DFT results

crystal & case & theory & result \\
\hline
Mn-doped rocksalt ZnO with 33.3% of the cation sites substituted & stress-free, one quasi-random Zn32Mn16O48 cell & r2SCAN+rVV10 & mean Bader charge of Zn 1.32 e; mean Bader charge of Mn 1.48 e; mean Bader charge of O -1.37 e \\
vacancy-compensated Sn-doped Zn$_{0.67}$Mg$_{0.33}$O in the layered hexagonal phase, kept flat, with 4.17% Sn and 4.17% vacancies per cation site & stress-free, one quasi-random Zn28Mg16Sn2O48 cell & r2SCAN+rVV10 & mean Bader charge of Zn 1.30 e; mean Bader charge of Mg 1.74 e; mean Bader charge of Sn 2.45 e; mean Bader charge of O -1.44 e \\